Calculated properties

Formula & Space group & System & Method & Result \\
\hline
monoclinic Be2Ge2AsP3 & C2, no. 5 & holes in the valence band & HSE06 with spin–orbit coupling & max. power factor/τ (T = 300 K) 11 ×10¹⁰ W/(m K² s); max. power factor/τ (T = 600 K) 36 ×10¹⁰ W/(m K² s); max. power factor/τ (T = 900 K) 68 ×10¹⁰ W/(m K² s) \\
Ca2Nb2O7 & Cmc21 & - & r2SCAN meta-GGA & largest electro-optic tensor element r_ij 16.6 pm/V; maximum n³r 151 pm/V; highest n³r normalized by the relative permittivity in the field direction 4.97 pm/V \\
SrCaSi & Pnma & - & r2SCAN meta-GGA & ω_max 277 cm-1; highest zone-center longitudinal optical phonon frequency 277 cm-1; mean vibrational frequency 152 cm-1; Θ_D from the first moment of the phonon DOS 292 K; width of the largest phonon bandgap 0 cm-1; zero-point vibrational energy 28.3 meV/atom \\
Ca2BN2H & Pnma & electrons & HSE06 with spin–orbit coupling & max. power factor/τ (T = 300 K) 11 ×10¹⁰ W/(m K² s); max. power factor/τ (T = 600 K) 26 ×10¹⁰ W/(m K² s); max. power factor/τ (T = 900 K) 37 ×10¹⁰ W/(m K² s) \\
calcite CaCO3 & R-3c & electrons & r²SCAN with spin–orbit coupling & thermopower S with 1e+18 carriers/cm³ at room temperature -674 μV/K; thermopower S with 1e+19 carriers/cm³ at room temperature -477 μV/K; thermopower S with 1e+20 carriers/cm³ at room temperature -288 μV/K; thermopower S with 1e+21 carriers/cm³ at room temperature -145 μV/K \\
trigonal Sr3Te2Se & P-3m1, no. 164 & at 600 K & r²SCAN+rVV10 & cubic anharmonic force as a percentage of the harmonic force at classical thermal displacements 28; Γ_4ph as a percentage of Γ_total for heat-carrying phonons 21; wave-like tunneling share of κ_L in percent 6 \\
norsethite BaMg(CO3)2 & R-3m, no. 166 & holes in the valence band & r²SCAN with spin–orbit coupling & thermopower S with 1e+18 carriers/cm³ at 600 K 693 μV/K; thermopower S with 1e+19 carriers/cm³ at 600 K 495 μV/K; thermopower S with 1e+20 carriers/cm³ at 600 K 299 μV/K; thermopower S with 1e+21 carriers/cm³ at 600 K 124 μV/K \\
hexagonal VWSe2S2 & P-6m2, no. 187 & - & r²SCAN+rVV10 & mean vibrational frequency 239 cm-1; Θ_D from the first moment of the phonon DOS 459 K; width of the largest phonon bandgap 36 cm-1; zero-point vibrational energy 44.5 meV/atom; specific heat c_v at 298 K 0.289 J/g·K \\
TlV3O6(SeO3)2 & P63 & at 600 K & r²SCAN+rVV10 & κ_L 0.93 W m⁻¹ K⁻¹; k_L (no isotope scattering) 0.94 W m⁻¹ K⁻¹; κ_ph with boundary scattering for 100 nm grains 0.91 W m⁻¹ K⁻¹; lattice thermal diffusivity α_L 0.34 mm²/s; ρc_v 2.78 MJ/(m³ K); heat-capacity-weighted anharmonic linewidth (% of frequency) 7.3 \\
monoclinic Ag2Mg2TeO6 & C2/m, no. 12 & - & r²SCAN with spin–orbit coupling & intrinsic conductivity normalised by the scattering time τ along the axis of highest σ at 900 K 0.00039 ×10¹⁸ per Ω m s; undoped electrical conductivity normalised by relaxation time τ (second principal axis, 900 K) 0.00030 ×10¹⁸ per Ω m s; relaxation-time-normalized conductivity at 900 K (undoped, third-highest principal value) 0.00027 ×10¹⁸ per Ω m s \\
trigonal LaAlWO6 & P312, no. 149 & holes in the valence band & r²SCAN with spin–orbit coupling & thermopower S with 1e+18 carriers/cm³ at room temperature 706 μV/K; thermopower S with 1e+19 carriers/cm³ at room temperature 508 μV/K; thermopower S with 1e+20 carriers/cm³ at room temperature 315 μV/K; thermopower S with 1e+21 carriers/cm³ at room temperature 148 μV/K \\
orthorhombic MgTa2O6 & Pbcn, no. 60 & - & r2SCAN meta-GGA & root-mean-square displacement of Mg along one axis at 298 K 0.074 angstrom; root-mean-square displacement of Ta along one axis at 298 K 0.057 angstrom; root-mean-square displacement of O along one axis at 298 K 0.073 angstrom \\